Computed values

* cotunnite-type MnF2 in Pnma, (001) surface, 10.3 Å film: LDA (remark: not the ground state; doubtful: it includes the strain energy of another functional's geometry) surface energy γ 0.90 J m-2
* Ni₄AuAl₃ in P4/mmm, Ni_{Al}⁰ (site 3 of 3), 32-atom cell, from the pure elements: r2SCAN formation enthalpy 1.40 eV
* La2YScO6 in R3, Sr substituting for La (site 2 of 2), 1 in 6: PBEsol (remark: doubtful: the moment doesn't fit the electron count, so bands are partly filled on this k-mesh) cell spin magnetic moment 0.899 μB, largest single-site spin moment (m_max) 0.129 μB
* PdCuIn₄ in I422: EV93 (remark: doubtful) DOS near EF (about ±0.2 eV) 0.382 states/eV per atom
* Fe₆BSi₂ in P31m, V_{Fe}⁰ (13-fold site), 27-atom cell, from the pure elements: PBEsol formation enthalpy 1.36 eV
* Pt₄S₃Se₄Te in P1: optB88-vdW computed HOMO-LUMO energy gap ΔEHL 0.000 eV
* MnCoPt₂Ni₂ in P2/m, (001) surface plane, 12.7 Å film: LDA workfunction 5.41 eV
* PtBr2I2 in C2/m, Se substituting for Br, 1 in 10: r²SCAN+D3(BJ) substitution energy 1.60 eV
* Mg3CdZn2S6 in R3m, neutral Mg vacancy (site 2 of 3), 48-atom cell, from the pure elements: LDA (remark: doubtful: it includes the strain energy of another functional's geometry) formation enthalpy 6.11 eV
* Pb2AlNbO6 in Fm-3m, Sn substituting for Pb, 1 in 8: HSE06 computed largest energy gap near the Fermi level 3.019 eV, computed HOMO-LUMO energy gap ΔEHL 3.019 eV
* ScZr₄Se₈ in R-3m: EV93 DOS near EF (about ±0.4 eV) 0.434 states/eV per atom
* Rh3NiZn4 in P4/mmm, Ag substituting for Rh (8-fold site), 1 in 12: TM (remark: doubtful) DOS near EF (about ±0.4 eV) 0.524 states/eV per atom
* Ba₂PdPH in P2₁/m, (100) surface plane, 13.0 Å film: HSE06 ionization potential (IP) 1.83 eV
* K₂UO₄ in I4/mmm, (001) surface plane, 6.6 Å film: HSEsol conduction band minimum below the vacuum level 0.78 eV
* Ta2RhC in R-3m, Nb substituting for Ta, 1 in 14: PBEsol DOS near EF (about ±0.4 eV) 0.551 states/eV per atom
* Ta₄W in I4/m, (100) surface plane, 3.6 Å film: rVV10 (remark: doubtful: it includes the strain energy of another functional's geometry) surface energy γ 2.96 J m-2
* Sc₄GaAl₃N₈ in Cm, Y_{Sc} (site 4 of 4), 1 in 8: PET-MAD-S 1.6 (machine-learned potential) substitution energy 0.82 eV
* BaAu2GaAl in I-4m2, (100) surface, 8.9 Å film: PBEsol computed energy band gap 0.00 eV
* Ti₄N₃ in I4/mmm, (100) surface plane, 4.2 Å film: HISS (remark: doubtful: it includes the strain energy of another functional's geometry) surface energy γ 1.72 J m-2
* SrHOI in P63mc, S substituting for I, 1 in 8: r²SCAN+rVV10 cell spin magnetic moment 0.990 μB, largest single-site spin moment (m_max) 0.733 μB
* LaPdSn₂ in Cmcm, (100) surface plane, 4.5 Å film: PBEsol DOS near EF (about ±0.2 eV) 0.902 states/eV per atom
* TlSbF₆ in C2/m: TASK (remark: doubtful) harmonic mean of the directional hole effective masses 2.571 mₑ
* Au2In in I4/mcm, (101) surface, 13.6 Å film: HSE12s workfunction 4.57 eV
* W2MoCo3 in Pmm2, (110) surface, 4.3 Å film: AM05 DOS near EF (about ±0.2 eV) 1.126 states/eV per atom
* TaMo₈ in I4/mmm: r²SCAN+SOC DOS near EF (about ±0.2 eV) 0.515 states/eV per atom
* Ni3AuSb8 in R-3, neutral Ni-on-Sb antisite (next to 3 Ni and 1 Sb), 48-atom cell, from the pure elements: r²SCAN+rVV10 formation enthalpy 2.52 eV
* Mn₂BiTe in P-6m2, Hᵢ⁰, 32-atom cell: HSE12 cell spin magnetic moment 66.03 μB, largest single-site spin moment (m_max) 4.343 μB
* Mg4Al3GaTe4Se6 in Cm: PET-OMAD-S+D3(BJ) (machine-learned potential) G_VRH 17.81 GPa, polycrystalline Young's modulus (Hill) 47.17 GPa, largest normal-mode wavenumber at the simulation cell's Brillouin-zone center 394.2 1/cm, mixing enthalpy with respect to P-3m1 Mg₂Ga₂Te₂Se₃ and P-3m1 Mg₂Al₂Te₂Se₃ -0.435 meV per atom, VRH Poisson's ratio 0.324
* Ge₄S₂SeTe in P2₁/m, (010) surface plane, 9.8 Å film: mBEEF (remark: doubtful: it includes the strain energy of another functional's geometry) surface energy γ 0.14 J m-2
* Mg₁₆PSe₁₅ in Imm2: r2SCAN largest single-site spin moment (m_max) 0.488 μB
* Au6Sn3Bi in Cmc21: HSE06 DOS near EF (about ±0.4 eV) 0.285 states/eV per atom
* LiSrP in Pnma: WC harmonic mean of the directional hole effective masses 0.367 mₑ